Simulation summary

| Formula | Symmetry | Method | Mean distance from Mo to its 6 nearest neighbours [Å] | Mean distance from W to its 6 nearest neighbours [Å] |
|---|---|---|---|---|
| monoclinic Mo3W5N8 | C2/m | r²SCAN | 2.175 | 2.187 |